Relaxed structures from a DFT study of Mg at the Σ19 (116)[1-10] symmetric tilt grain boundary in bcc Mo

They can include metastable forms and reference structures, such as a clean host or a free molecule. Learned potentials proposed many of the starting structures, and made any amorphous part.

A periodic cell (MgMo107), relaxed in r2SCAN with the first 14 atoms held:
108
Lattice="4.4559 6.867 0 -4.4559 6.867 0 0 0 28.1963" pbc="T T T"
Mo 1.114 2.808 0.49
Mo -1.114 4.983 0.503
Mo 1.114 9.675 0.49
Mo -1.114 11.85 0.503
Mo -3.342 7.111 1.03
Mo 1.114 7.111 1.03
Mo -1.114 2.448 1.872
Mo -1.114 9.315 1.872
Mo -1.114 6.894 26.593
Mo 3.342 6.894 26.593
Mo 1.114 4.845 27.133
Mo 1.114 11.712 27.133
Mo -1.114 2.544 27.307
Mo -1.114 9.411 27.307
Mo 1.115 4.703 2.2
Mo 1.115 11.569 2.2
Mo -1.114 6.809 2.637
Mo 3.342 6.808 2.637
Mo 1.114 2.084 3.317
Mo 1.113 8.951 3.317
Mo -1.114 4.3 3.733
Mo -1.114 11.166 3.735
Mo -3.343 6.453 4.226
Mo 1.114 6.453 4.226
Mo -1.114 1.744 4.805
Mo -1.114 8.611 4.803
Mo 1.115 3.93 5.279
Mo 1.113 10.797 5.279
Mo -1.114 6.101 5.762
Mo 3.342 6.101 5.762
Mo -3.342 8.256 6.31
Mo 1.114 8.256 6.31
Mo -1.114 3.565 6.807
Mo -1.114 10.43 6.812
Mo -3.344 5.737 7.308
Mo 1.115 5.737 7.308
Mo -1.114 7.89 7.85
Mo 3.341 7.891 7.855
Mo 1.112 3.201 8.344
Mo 1.115 10.068 8.344
Mo -1.114 5.376 8.841
Mo 3.342 5.372 8.839
Mo -3.345 7.541 9.369
Mo 1.118 7.54 9.369
Mo -1.114 2.843 9.873
Mo -1.114 9.702 9.896
Mo 1.12 5.038 10.332
Mo 1.108 11.905 10.333
Mo -1.114 7.176 10.932
Mo 3.342 7.191 10.949
Mo 1.122 2.456 11.415
Mo 1.107 9.323 11.415
Mo -1.114 4.686 11.833
Mo -1.115 11.562 11.845
Mo -3.312 6.855 12.479
Mo 1.085 6.856 12.48
Mo -1.114 2.097 12.965
Mo -1.115 8.875 13.025
Mo 1.127 4.332 13.226
Mo 1.101 11.197 13.226
Mo 1.074 1.871 14.617
Mo -1.114 4.06 14.588
Mo 1.156 8.74 14.619
Mo -1.114 10.762 14.607
Mg 3.342 6.617 14.668
Mo -1.113 6.605 15.11
Mo 1.116 4.423 15.982
Mo 1.113 11.291 15.981
Mo -1.114 2.165 16.305
Mo -1.113 9.004 16.311
Mo -3.314 6.927 16.785
Mo 1.085 6.928 16.785
Mo -1.113 4.753 17.415
Mo -1.114 11.651 17.393
Mo 1.113 2.562 17.847
Mo 1.114 9.428 17.847
Mo -1.114 7.264 18.327
Mo 3.342 7.282 18.325
Mo 1.117 5.119 18.914
Mo 1.112 11.985 18.914
Mo -1.113 2.935 19.388
Mo -1.113 9.802 19.372
Mo -3.345 7.633 19.884
Mo 1.118 7.633 19.884
Mo -1.114 5.474 20.406
Mo 3.342 5.468 20.412
Mo 1.112 3.303 20.921
Mo 1.116 10.17 20.921
Mo -1.114 7.99 21.404
Mo 3.342 7.991 21.403
Mo -3.343 5.842 21.963
Mo 1.116 5.842 21.963
Mo -1.113 3.666 22.449
Mo -1.113 10.532 22.445
Mo -3.34 8.362 22.948
Mo 1.113 8.362 22.948
Mo -1.113 6.196 23.475
Mo 3.343 6.196 23.476
Mo 1.115 4.036 23.998
Mo 1.113 10.903 23.998
Mo -1.114 1.831 24.426
Mo -1.114 8.699 24.428
Mo -3.341 6.558 25.049
Mo 1.115 6.558 25.049
Mo -1.113 4.422 25.523
Mo -1.113 11.289 25.521
Mo 1.114 2.181 25.932
Mo 1.114 9.048 25.932

A periodic cell (MgMo107), relaxed in r2SCAN with the first 14 atoms held:
108
Lattice="4.4559 6.867 0 -4.4559 6.867 0 0 0 28.1963" pbc="T T T"
Mo 1.114 2.808 0.49
Mo -1.114 4.983 0.503
Mo 1.114 9.675 0.49
Mo -1.114 11.85 0.503
Mo -3.342 7.111 1.03
Mo 1.114 7.111 1.03
Mo -1.114 2.448 1.872
Mo -1.114 9.315 1.872
Mo -1.114 6.894 26.593
Mo 3.342 6.894 26.593
Mo 1.114 4.845 27.133
Mo 1.114 11.712 27.133
Mo -1.114 2.544 27.307
Mo -1.114 9.411 27.307
Mo 1.114 4.691 2.202
Mo 1.114 11.558 2.202
Mo -1.114 6.794 2.635
Mo 3.341 6.794 2.635
Mo 1.114 2.061 3.316
Mo 1.113 8.927 3.319
Mo -1.114 4.276 3.735
Mo -1.115 11.142 3.735
Mo -3.343 6.423 4.228
Mo 1.113 6.423 4.226
Mo -1.115 8.572 4.795
Mo 3.342 8.572 4.795
Mo 1.114 3.884 5.28
Mo 1.113 10.752 5.276
Mo -1.112 6.054 5.757
Mo 3.339 6.054 5.756
Mo -3.342 8.197 6.313
Mo 1.113 8.196 6.317
Mo -1.117 3.507 6.805
Mo -1.111 10.374 6.805
Mo -3.343 5.675 7.31
Mo 1.113 5.669 7.308
Mo -1.11 7.828 7.837
Mo 3.337 7.828 7.836
Mo 1.113 3.128 8.348
Mo 1.113 9.998 8.336
Mo -1.111 5.301 8.819
Mo 3.338 5.301 8.819
Mo -3.341 7.443 9.369
Mo 1.114 7.46 9.387
Mo -1.116 2.743 9.876
Mo -1.111 9.61 9.876
Mo 1.114 4.95 10.339
Mo 1.114 11.793 10.316
Mo -1.139 7.092 10.91
Mo 3.366 7.092 10.91
Mo 1.113 2.301 11.391
Mo 1.115 9.208 11.422
Mo -1.117 4.601 11.781
Mo -1.113 11.466 11.781
Mo -3.342 6.74 12.524
Mg 1.114 6.699 12.919
Mo -1.172 1.936 13.065
Mo -1.056 8.802 13.067
Mo 1.113 3.98 13.15
Mo 1.114 11.091 13.179
Mo -1.09 4.168 14.541
Mo -1.137 11.038 14.54
Mo 1.115 1.919 14.622
Mo 1.114 8.899 14.724
Mo -1.147 6.72 15.198
Mo 3.373 6.721 15.198
Mo 1.115 4.54 15.92
Mo 1.114 11.389 15.935
Mo -1.104 2.28 16.305
Mo -1.124 9.147 16.304
Mo 1.114 7.04 16.75
Mo -3.342 7.017 16.766
Mo -1.104 4.873 17.405
Mo -1.124 11.74 17.405
Mo 1.113 2.658 17.826
Mo 1.114 9.536 17.854
Mo -1.11 7.368 18.342
Mo 3.337 7.367 18.342
Mo -3.342 5.201 18.895
Mo 1.113 5.196 18.896
Mo -1.115 3.015 19.38
Mo -1.112 9.883 19.38
Mo -3.342 7.705 19.871
Mo 1.114 7.706 19.867
Mo -1.113 5.546 20.412
Mo 3.341 5.546 20.412
Mo 1.114 3.369 20.912
Mo 1.114 10.238 20.921
Mo -1.115 8.059 21.411
Mo 3.342 8.059 21.411
Mo -3.342 5.9 21.958
Mo 1.114 5.902 21.958
Mo -1.113 3.722 22.446
Mo -1.115 10.589 22.446
Mo -3.342 8.41 22.941
Mo 1.114 8.411 22.939
Mo -1.114 6.238 23.477
Mo 3.342 6.238 23.477
Mo 1.114 4.073 23.995
Mo 1.115 10.94 23.998
Mo -1.113 1.865 24.428
Mo -1.114 8.732 24.428
Mo -3.342 6.583 25.049
Mo 1.114 6.583 25.049
Mo -1.114 4.445 25.524
Mo -1.113 11.311 25.524
Mo 1.113 2.201 25.927
Mo 1.113 9.068 25.928

A periodic cell (MgMo107), relaxed in r2SCAN with the first 14 atoms held:
108
Lattice="4.4559 6.867 0 -4.4559 6.867 0 0 0 28.1963" pbc="T T T"
Mo 1.114 2.808 0.49
Mo -1.114 4.983 0.503
Mo 1.114 9.675 0.49
Mo -1.114 11.85 0.503
Mo -3.342 7.111 1.03
Mo 1.114 7.111 1.03
Mo -1.114 2.448 1.872
Mo -1.114 9.315 1.872
Mo -1.114 6.894 26.593
Mo 3.342 6.894 26.593
Mo 1.114 4.845 27.133
Mo 1.114 11.712 27.133
Mo -1.114 2.544 27.307
Mo -1.114 9.411 27.307
Mo 1.114 4.67 2.208
Mo 1.115 11.538 2.208
Mo -1.113 6.772 2.629
Mo 3.342 6.771 2.631
Mo 1.114 2.023 3.306
Mo 1.115 8.89 3.306
Mo -1.114 4.233 3.737
Mo -1.114 11.101 3.733
Mo -3.339 6.375 4.224
Mo 1.111 6.375 4.225
Mo -1.113 8.509 4.795
Mo 3.342 8.509 4.789
Mo 1.118 3.818 5.28
Mo 1.111 10.685 5.279
Mo -1.113 5.983 5.747
Mo 3.342 5.985 5.753
Mo -3.337 8.122 6.303
Mo 1.111 8.123 6.303
Mo -1.113 3.423 6.803
Mo -1.113 10.296 6.795
Mo -3.34 5.577 7.299
Mo 1.113 5.576 7.299
Mo -1.113 7.724 7.843
Mo 3.343 7.716 7.821
Mo 1.118 3.011 8.346
Mo 1.112 9.878 8.346
Mo -1.113 5.197 8.799
Mo 3.342 5.181 8.79
Mo -3.362 7.335 9.339
Mo 1.136 7.335 9.338
Mo -1.114 2.566 9.842
Mo -1.112 9.472 9.877
Mo 1.112 4.847 10.298
Mo 1.117 11.715 10.299
Mo 3.342 6.945 10.933
Mg -1.113 6.883 11.228
Mo 1.176 2.067 11.477
Mo 1.054 8.934 11.476
Mo -1.113 4.182 11.657
Mo -1.113 11.325 11.697
Mo -1.114 1.889 13.013
Mo 1.096 4.073 13.035
Mo 1.131 10.939 13.036
Mo -1.115 8.871 13.166
Mo -3.387 6.628 13.602
Mo 1.157 6.628 13.603
Mo -1.114 4.408 14.418
Mo -1.114 11.252 14.434
Mo 1.104 2.137 14.76
Mo 1.123 9.004 14.761
Mo -1.115 6.902 15.187
Mo 3.341 6.881 15.205
Mo 1.103 4.713 15.885
Mo 1.124 11.582 15.885
Mo -1.115 2.489 16.282
Mo -1.114 9.366 16.313
Mo -3.338 7.2 16.794
Mo 1.108 7.2 16.794
Mo -1.115 5.021 17.366
Mo -1.114 11.889 17.366
Mo 1.113 2.828 17.847
Mo 1.113 9.695 17.848
Mo -1.114 7.513 18.32
Mo 3.341 7.512 18.323
Mo -3.341 5.344 18.885
Mo 1.112 5.344 18.884
Mo -1.115 3.151 19.366
Mo -1.115 10.021 19.375
Mo -3.343 7.839 19.886
Mo 1.114 7.839 19.886
Mo -1.114 5.663 20.402
Mo 3.342 5.661 20.401
Mo 1.112 3.483 20.919
Mo 1.115 10.35 20.92
Mo -1.114 8.16 21.4
Mo 3.341 8.161 21.401
Mo -3.342 5.994 21.957
Mo 1.114 5.994 21.957
Mo -1.114 3.807 22.44
Mo -1.114 10.675 22.444
Mo -3.342 8.49 22.942
Mo 1.114 8.489 22.942
Mo -1.114 6.306 23.476
Mo 3.342 6.305 23.475
Mo 1.114 4.135 23.997
Mo 1.114 11.001 23.997
Mo -1.114 1.918 24.422
Mo -1.115 8.785 24.423
Mo -3.342 6.62 25.055
Mo 1.113 6.62 25.056
Mo -1.114 4.474 25.523
Mo -1.114 11.342 25.525
Mo 1.113 2.23 25.928
Mo 1.115 9.098 25.928

A periodic cell (MgMo107), relaxed in r2SCAN with the first 14 atoms held:
108
Lattice="4.4559 6.867 0 -4.4559 6.867 0 0 0 28.1963" pbc="T T T"
Mo 1.114 2.808 0.49
Mo -1.114 4.983 0.503
Mo 1.114 9.675 0.49
Mo -1.114 11.85 0.503
Mo -3.342 7.111 1.03
Mo 1.114 7.111 1.03
Mo -1.114 2.448 1.872
Mo -1.114 9.315 1.872
Mo -1.114 6.894 26.593
Mo 3.342 6.894 26.593
Mo 1.114 4.845 27.133
Mo 1.114 11.712 27.133
Mo -1.114 2.544 27.307
Mo -1.114 9.411 27.307
Mo 1.115 4.702 2.199
Mo 1.114 11.57 2.199
Mo -1.113 6.809 2.636
Mo 3.341 6.809 2.637
Mo 1.114 2.085 3.315
Mo 1.115 8.952 3.317
Mo -1.113 4.3 3.731
Mo -1.113 11.167 3.731
Mo -3.341 6.454 4.224
Mo 1.115 6.454 4.222
Mo -1.114 1.744 4.802
Mo -1.111 8.612 4.802
Mo 1.116 3.931 5.277
Mo 1.116 10.798 5.275
Mo -1.112 6.104 5.759
Mo 3.344 6.104 5.759
Mo -3.34 8.26 6.303
Mo 1.116 8.259 6.309
Mo -1.112 3.567 6.803
Mo -1.111 10.433 6.803
Mo -3.34 5.737 7.305
Mo 1.116 5.74 7.302
Mo -1.113 7.893 7.847
Mo 3.346 7.893 7.847
Mo 1.117 3.202 8.345
Mo 1.117 10.067 8.343
Mo -1.108 5.376 8.836
Mo 3.343 5.375 8.835
Mo -3.338 7.544 9.348
Mo 1.117 7.546 9.369
Mo -1.105 2.845 9.877
Mo -1.116 9.712 9.877
Mo 1.117 5.038 10.324
Mo 1.118 11.912 10.335
Mo -1.096 7.184 10.92
Mo 3.331 7.183 10.92
Mo 1.118 2.455 11.423
Mo 1.118 9.349 11.428
Mo -1.105 4.702 11.834
Mo -1.116 11.568 11.833
Mo -3.339 6.834 12.395
Mo 1.117 6.832 12.479
Mo -1.166 2.022 12.972
Mo -1.054 8.888 12.974
Mo 1.118 4.362 13.206
Mo 1.118 11.242 13.239
Mg 1.118 1.799 14.619
Mo -1.09 4.002 14.598
Mo 1.119 8.736 14.588
Mo -1.129 10.869 14.599
Mo -1.138 6.597 15.123
Mo 3.375 6.597 15.12
Mo 1.118 4.431 15.98
Mo 1.118 11.259 15.966
Mo -1.135 2.13 16.339
Mo -1.084 8.997 16.339
Mo 1.118 6.896 16.735
Mo -3.338 6.879 16.805
Mo -1.103 4.755 17.424
Mo -1.117 11.622 17.424
Mo 1.118 2.545 17.849
Mo 1.118 9.421 17.841
Mo -1.1 7.259 18.341
Mo 3.335 7.259 18.341
Mo 1.118 5.108 18.919
Mo 1.118 11.972 18.908
Mo -1.108 2.928 19.398
Mo -1.112 9.795 19.398
Mo -3.338 7.619 19.888
Mo 1.118 7.617 19.87
Mo -1.109 5.464 20.419
Mo 3.344 5.464 20.419
Mo 1.117 3.293 20.921
Mo 1.117 10.156 20.921
Mo -1.114 7.986 21.415
Mo 3.348 7.986 21.415
Mo -3.339 5.833 21.962
Mo 1.117 5.838 21.964
Mo -1.111 3.663 22.457
Mo -1.112 10.529 22.457
Mo -3.34 8.356 22.95
Mo 1.117 8.356 22.944
Mo -1.112 6.192 23.479
Mo 3.345 6.191 23.479
Mo 1.116 4.031 23.999
Mo 1.116 10.898 24.001
Mo -1.113 1.827 24.432
Mo -1.111 8.693 24.432
Mo -3.34 6.555 25.049
Mo 1.116 6.554 25.05
Mo -1.113 4.422 25.526
Mo -1.111 11.289 25.527
Mo 1.115 2.18 25.932
Mo 1.115 9.046 25.93

A periodic cell (MgMo107), relaxed in r2SCAN with the first 14 atoms held:
108
Lattice="4.4559 6.867 0 -4.4559 6.867 0 0 0 28.1963" pbc="T T T"
Mo 1.114 2.808 0.49
Mo -1.114 4.983 0.503
Mo 1.114 9.675 0.49
Mo -1.114 11.85 0.503
Mo -3.342 7.111 1.03
Mo 1.114 7.111 1.03
Mo -1.114 2.448 1.872
Mo -1.114 9.315 1.872
Mo -1.114 6.894 26.593
Mo 3.342 6.894 26.593
Mo 1.114 4.845 27.133
Mo 1.114 11.712 27.133
Mo -1.114 2.544 27.307
Mo -1.114 9.411 27.307
Mo 1.113 4.691 2.196
Mo 1.115 11.558 2.196
Mo -1.114 6.791 2.634
Mo 3.341 6.792 2.634
Mo 1.113 2.055 3.311
Mo 1.114 8.922 3.311
Mo -1.114 4.271 3.731
Mo -1.114 11.138 3.733
Mo -3.342 6.419 4.223
Mo 1.114 6.418 4.223
Mo -1.113 8.566 4.793
Mo 3.342 8.566 4.799
Mo 1.115 3.881 5.266
Mo 1.114 10.748 5.266
Mo -1.114 6.044 5.757
Mo 3.342 6.048 5.755
Mo -3.339 8.192 6.303
Mo 1.111 8.192 6.304
Mo -1.114 3.491 6.804
Mo -1.114 10.363 6.805
Mo -3.344 5.664 7.297
Mo 1.116 5.665 7.297
Mo -1.114 7.811 7.831
Mo 3.342 7.809 7.852
Mo 1.115 3.121 8.324
Mo 1.113 9.988 8.324
Mo -1.114 5.285 8.821
Mo 3.342 5.291 8.813
Mo -3.35 7.438 9.364
Mo 1.124 7.438 9.364
Mo -1.113 2.732 9.881
Mo -1.113 9.59 9.877
Mo 1.123 4.927 10.302
Mo 1.106 11.794 10.302
Mo -1.113 7.039 10.887
Mo 3.342 7.058 10.961
Mo 1.089 2.299 11.38
Mo 1.139 9.166 11.381
Mo -1.114 4.564 11.785
Mo -1.114 11.454 11.776
Mo -3.319 6.74 12.538
Mo 1.092 6.741 12.539
Mo -1.113 1.957 13.094
Mo 1.138 4.142 13.146
Mg -1.114 8.718 13.082
Mo 1.09 11.009 13.147
Mo -1.113 4.23 14.519
Mo -1.114 11.095 14.573
Mo 1.045 1.953 14.693
Mo 1.185 8.82 14.694
Mo 3.343 6.712 15.207
Mo -1.113 6.711 15.267
Mo 1.119 4.545 15.929
Mo 1.111 11.413 15.929
Mo -1.114 2.316 16.294
Mo -1.113 9.156 16.295
Mo -3.355 7.034 16.777
Mo 1.128 7.034 16.777
Mo -1.114 4.888 17.4
Mo -1.114 11.75 17.418
Mo 1.119 2.677 17.846
Mo 1.109 9.544 17.847
Mo 3.342 7.381 18.342
Mo -1.114 7.377 18.358
Mo -3.345 5.208 18.899
Mo 1.117 5.208 18.9
Mo -1.114 3.024 19.379
Mo -1.114 9.89 19.378
Mo -3.34 7.714 19.875
Mo 1.113 7.714 19.875
Mo -1.113 5.551 20.414
Mo 3.342 5.554 20.418
Mo 1.113 3.377 20.922
Mo 1.115 10.244 20.922
Mo -1.114 8.068 21.416
Mo 3.343 8.067 21.413
Mo -3.341 5.908 21.96
Mo 1.114 5.909 21.96
Mo -1.114 3.728 22.448
Mo -1.113 10.594 22.447
Mo -3.343 8.416 22.942
Mo 1.116 8.416 22.942
Mo -1.113 6.243 23.479
Mo 3.343 6.243 23.481
Mo 1.115 4.077 23.998
Mo 1.115 10.944 23.998
Mo -1.113 1.868 24.428
Mo -1.113 8.736 24.43
Mo -3.342 6.586 25.05
Mo 1.115 6.586 25.05
Mo -1.113 4.446 25.525
Mo -1.113 11.313 25.525
Mo 1.114 2.204 25.927
Mo 1.114 9.07 25.928

A periodic cell (MgMo107), relaxed in r2SCAN with the first 14 atoms held:
108
Lattice="4.4559 6.867 0 -4.4559 6.867 0 0 0 28.1963" pbc="T T T"
Mo 1.114 2.808 0.49
Mo -1.114 4.983 0.503
Mo 1.114 9.675 0.49
Mo -1.114 11.85 0.503
Mo -3.342 7.111 1.03
Mo 1.114 7.111 1.03
Mo -1.114 2.448 1.872
Mo -1.114 9.315 1.872
Mo -1.114 6.894 26.593
Mo 3.342 6.894 26.593
Mo 1.114 4.845 27.133
Mo 1.114 11.712 27.133
Mo -1.114 2.544 27.307
Mo -1.114 9.411 27.307
Mo 1.111 4.703 2.201
Mo 1.117 11.57 2.201
Mo -1.114 6.811 2.641
Mo 3.341 6.808 2.644
Mo 1.114 2.088 3.321
Mo 1.114 8.956 3.321
Mo -1.114 4.302 3.741
Mo -1.114 11.17 3.733
Mo -3.344 6.455 4.223
Mo 1.115 6.455 4.223
Mo -1.114 1.748 4.805
Mo -1.114 8.611 4.814
Mo 1.118 3.934 5.28
Mo 1.111 10.801 5.28
Mo -1.114 6.104 5.764
Mo 3.342 6.104 5.778
Mo -3.34 8.264 6.316
Mo 1.112 8.264 6.316
Mo -1.114 3.569 6.822
Mo -1.114 10.446 6.806
Mo -3.344 5.751 7.302
Mo 1.115 5.751 7.302
Mo 3.342 7.896 7.841
Mo -1.114 7.906 7.869
Mo 1.105 3.205 8.346
Mo 1.123 10.073 8.346
Mo -1.114 5.391 8.835
Mo 3.342 5.364 8.885
Mo -3.348 7.542 9.371
Mo 1.121 7.542 9.371
Mo -1.114 2.828 9.899
Mo -1.114 9.678 9.865
Mo 1.08 5.044 10.328
Mo 1.148 11.912 10.329
Mo -1.113 7.193 10.942
Mo 3.343 7.26 10.901
Mo 1.143 2.484 11.431
Mo 1.086 9.351 11.431
Mo -1.114 4.703 11.835
Mg -1.115 11.608 11.884
Mo -3.351 6.848 12.469
Mo 1.123 6.848 12.469
Mo -1.115 2.011 13.029
Mo -1.115 8.886 13.03
Mo 1.045 4.34 13.251
Mo 1.18 11.206 13.25
Mo 1.106 1.861 14.599
Mo -1.115 4.015 14.612
Mo 1.123 8.727 14.598
Mo -1.114 10.921 14.559
Mo -1.114 6.6 15.129
Mo 3.339 6.599 15.116
Mo 1.127 4.394 15.982
Mo 1.1 11.261 15.982
Mo -1.114 2.128 16.311
Mo -1.114 9.012 16.29
Mo -3.339 6.902 16.742
Mo 1.11 6.902 16.742
Mo -1.114 4.756 17.416
Mo -1.115 11.626 17.41
Mo 1.117 2.547 17.839
Mo 1.109 9.414 17.839
Mo -1.115 7.262 18.325
Mo 3.341 7.259 18.328
Mo 1.114 5.106 18.912
Mo 1.114 11.973 18.912
Mo -1.113 2.92 19.38
Mo -1.114 9.788 19.377
Mo -3.342 7.618 19.866
Mo 1.114 7.618 19.866
Mo -1.114 5.464 20.408
Mo 3.342 5.464 20.409
Mo 1.114 3.293 20.916
Mo 1.114 10.16 20.916
Mo -1.114 7.986 21.408
Mo 3.342 7.987 21.409
Mo -3.342 5.836 21.96
Mo 1.114 5.836 21.96
Mo -1.114 3.662 22.447
Mo -1.114 10.527 22.446
Mo -3.341 8.356 22.941
Mo 1.114 8.356 22.941
Mo -1.113 6.191 23.473
Mo 3.342 6.191 23.473
Mo 1.114 4.031 23.996
Mo 1.114 10.898 23.995
Mo -1.113 1.828 24.428
Mo -1.113 8.694 24.428
Mo -3.341 6.555 25.046
Mo 1.115 6.556 25.047
Mo -1.113 4.421 25.522
Mo -1.113 11.289 25.522
Mo 1.114 2.179 25.929
Mo 1.113 9.046 25.929

A periodic cell (MgMo107), relaxed in r2SCAN with the first 14 atoms held:
108
Lattice="4.4559 6.867 0 -4.4559 6.867 0 0 0 28.1963" pbc="T T T"
Mo 1.114 2.808 0.49
Mo -1.114 4.983 0.503
Mo 1.114 9.675 0.49
Mo -1.114 11.85 0.503
Mo -3.342 7.111 1.03
Mo 1.114 7.111 1.03
Mo -1.114 2.448 1.872
Mo -1.114 9.315 1.872
Mo -1.114 6.894 26.593
Mo 3.342 6.894 26.593
Mo 1.114 4.845 27.133
Mo 1.114 11.712 27.133
Mo -1.114 2.544 27.307
Mo -1.114 9.411 27.307
Mo 1.114 4.702 2.205
Mo 1.114 11.569 2.205
Mo -1.114 6.807 2.646
Mo 3.341 6.807 2.644
Mo 1.114 2.083 3.323
Mo 1.113 8.95 3.323
Mo -1.114 4.295 3.743
Mo -1.114 11.163 3.743
Mo -3.343 6.45 4.233
Mo 1.114 6.45 4.233
Mo -1.114 1.74 4.811
Mo -1.114 8.607 4.813
Mo 1.113 3.926 5.288
Mo 1.115 10.793 5.288
Mo -1.114 6.098 5.773
Mo 3.342 6.096 5.775
Mo -3.342 8.253 6.322
Mo 1.114 8.252 6.322
Mo -1.114 3.56 6.826
Mo -1.114 10.428 6.823
Mo -3.343 5.733 7.317
Mo 1.114 5.733 7.317
Mo -1.114 7.885 7.87
Mo 3.342 7.888 7.871
Mo 1.118 3.196 8.357
Mo 1.109 10.064 8.358
Mo -1.114 5.366 8.849
Mo 3.342 5.37 8.863
Mo -3.341 7.537 9.392
Mo 1.114 7.537 9.392
Mo -1.114 2.833 9.91
Mo -1.114 9.703 9.901
Mo 1.118 5.04 10.345
Mo 1.11 11.907 10.346
Mo -1.114 7.18 10.958
Mo 3.342 7.174 10.967
Mo 1.108 2.446 11.44
Mo 1.121 9.313 11.44
Mo -1.114 4.699 11.829
Mo -1.115 11.539 11.87
Mo -3.354 6.841 12.521
Mo 1.127 6.841 12.521
Mo -1.114 2.025 13.042
Mo -1.114 8.88 13.015
Mo 1.085 4.333 13.227
Mo 1.142 11.201 13.228
Mo 1.158 1.937 14.615
Mo -1.114 4.061 14.586
Mo 1.07 8.804 14.614
Mg -1.114 11.005 14.588
Mo -1.114 6.633 15.105
Mo 3.34 6.747 15.119
Mo 1.067 4.427 15.965
Mo 1.16 11.293 15.965
Mo -1.114 2.164 16.297
Mo -1.115 9.017 16.296
Mo -3.347 6.937 16.712
Mo 1.116 6.937 16.712
Mo -1.115 11.642 17.339
Mo -1.115 4.803 17.415
Mo 1.107 2.574 17.83
Mo 1.119 9.441 17.83
Mo -1.115 7.29 18.302
Mo 3.341 7.284 18.321
Mo 1.117 5.136 18.898
Mo 1.11 12.003 18.898
Mo -1.114 2.945 19.364
Mo -1.115 9.82 19.376
Mo -3.342 7.641 19.846
Mo 1.113 7.641 19.847
Mo -1.114 5.483 20.406
Mo 3.341 5.483 20.382
Mo 1.119 3.314 20.906
Mo 1.108 10.18 20.906
Mo -1.114 8.004 21.391
Mo 3.341 8.007 21.396
Mo -3.344 5.852 21.952
Mo 1.116 5.852 21.952
Mo -1.114 3.676 22.437
Mo -1.114 10.543 22.44
Mo -3.342 8.368 22.93
Mo 1.114 8.369 22.93
Mo -1.113 6.203 23.47
Mo 3.342 6.2 23.463
Mo 1.113 4.041 23.99
Mo 1.115 10.908 23.99
Mo -1.114 1.836 24.423
Mo -1.114 8.705 24.419
Mo -3.341 6.562 25.043
Mo 1.114 6.562 25.042
Mo -1.113 4.426 25.516
Mo -1.113 11.293 25.518
Mo 1.114 2.185 25.924
Mo 1.114 9.051 25.925

A slab (MgMo107), relaxed in r2SCAN with the first 14 atoms held:
108
Lattice="4.4559 6.867 0 -4.4559 6.867 0 0 0 39.98" pbc="T T F"
Mo -1.113 6.954 18.646
Mo 3.343 6.954 18.646
Mo 1.115 4.88 19.193
Mo 1.115 11.747 19.193
Mo -1.113 2.616 19.312
Mo -1.113 9.483 19.312
Mo 1.115 2.745 20.704
Mo -1.113 4.949 20.741
Mo 1.115 9.612 20.704
Mo -1.113 11.816 20.741
Mo -3.341 7.062 21.288
Mo 1.115 7.062 21.288
Mo -1.113 2.389 22.086
Mo -1.113 9.256 22.086
Mo -1.113 4.17 6.5
Mo -1.113 11.037 6.5
Mo 1.115 1.927 6.999
Mo 1.115 8.794 6.999
Mo -1.113 6.516 7.424
Mo 3.343 6.516 7.424
Mo 1.115 4.426 7.796
Mo 1.115 11.293 7.796
Mo -1.113 2.308 8.276
Mo -1.113 9.175 8.276
Mo -3.341 6.995 8.816
Mo 1.115 6.995 8.816
Mo -1.113 4.836 9.397
Mo -1.113 11.702 9.397
Mo 1.115 2.668 9.897
Mo 1.115 9.535 9.897
Mo -1.113 7.356 10.406
Mo 3.343 7.356 10.406
Mo -3.341 5.184 10.884
Mo 1.115 5.184 10.884
Mo -1.113 3.005 11.396
Mo -1.113 9.872 11.396
Mo -3.341 7.705 11.907
Mo 1.115 7.705 11.907
Mo -1.113 5.544 12.44
Mo 3.343 5.544 12.44
Mo 1.115 3.383 12.954
Mo 1.115 10.249 12.954
Mo -1.113 8.071 13.436
Mo 3.343 8.071 13.436
Mo -3.341 5.913 13.975
Mo 1.115 5.913 13.975
Mo -1.113 3.741 14.47
Mo -1.113 10.607 14.47
Mo -3.341 8.428 14.959
Mo 1.115 8.428 14.959
Mo -1.113 6.263 15.511
Mo 3.343 6.263 15.511
Mo 1.115 4.109 16.023
Mo 1.115 10.976 16.023
Mo -1.113 1.898 16.448
Mo -1.113 8.765 16.448
Mo -3.341 6.626 17.088
Mo 1.115 6.626 17.088
Mo -1.113 4.5 17.547
Mo -1.113 11.367 17.548
Mo 1.115 2.258 17.933
Mo 1.115 9.125 17.933
Mo 1.115 4.637 22.429
Mo 1.115 11.504 22.429
Mo -1.113 6.747 22.877
Mo 3.343 6.747 22.875
Mo 1.115 2.02 23.544
Mo 1.115 8.887 23.544
Mo -1.113 4.236 23.96
Mo -1.113 11.101 23.963
Mo -3.342 6.387 24.459
Mo 1.116 6.387 24.459
Mo -1.113 8.547 25.032
Mo 3.343 8.546 25.037
Mo 1.115 3.865 25.505
Mo 1.115 10.732 25.505
Mo -1.113 6.036 26.007
Mo 3.343 6.036 26.003
Mo -3.34 8.194 26.542
Mo 1.113 8.194 26.542
Mo -1.113 3.5 27.031
Mo -1.113 10.366 27.046
Mo -3.339 5.669 27.54
Mo 1.113 5.669 27.54
Mo -1.113 7.824 28.073
Mo 3.343 7.826 28.081
Mo 1.122 3.13 28.573
Mo 1.108 9.997 28.573
Mo -1.113 5.306 29.09
Mo 3.343 5.303 29.089
Mo -3.344 7.483 29.57
Mo 1.118 7.483 29.571
Mo -1.113 2.802 30.093
Mo -1.113 9.632 30.139
Mo 1.117 4.955 30.581
Mo 1.112 11.822 30.581
Mo -1.113 7.091 31.158
Mo 3.343 7.101 31.16
Mo 1.095 2.433 31.676
Mo 1.134 9.3 31.676
Mo -1.113 4.55 32.191
Mo -1.113 11.44 32.15
Mo -3.345 6.651 32.541
Mo 1.118 6.651 32.541
Mo -1.113 2.1 32.979
Mo 1.152 4.26 33.45
Mo 1.077 11.127 33.45
Mg -1.113 8.802 33.466
